First-principles data

La5C2Br9 (Pnma) by r2SCAN+rVV10 => m*_DOS (electrons) 9.3 m_0, N_C (300 K) 7.1e+20 per cm³, splitting between the lowest and second-lowest conduction bands 0.00 eV, effective hole mass 2.6 m_0, effective hole mass for density of states calculations 3.1 m_0, effective density of states in the valence band at 300 K 1.4e+20 per cm³
PdCu₂Ag intermetallic (Cmmm) by r²SCAN => Bader partial charge averaged over Pd sites -0.33 e, Bader partial charge averaged over Cu sites 0.19 e, Bader partial charge averaged over Ag sites -0.04 e